Simulation summary

When substitutional N on the O site in the TaC(001)/m-HfO2(001)/TaC(001) metal–insulator–metal stack (2.1 Å from the electrode's outer plane at interface 1, at a site bonded to 2 Hf + 1 Ta, 7.5×10¹³ per cm²) is calculated with LAK (remark: one site in one model), the number of Bader electrons that the electrode gains from the defect is -0.28 and the Bader charge of the N atom is -1.65 e.
We ran r²SCAN-D4//ωB97X-D3(BJ) on the reactant complex of the gas-phase oxidative addition WCp2 + Si2H6 → W(SiH3)2Cp2 (triplet) (remark: not checked against measurements; strong spin-orbit coupling is left out) and found that its enthalpy at 298 K relative to the separated reactants is -8.5 kJ/mol.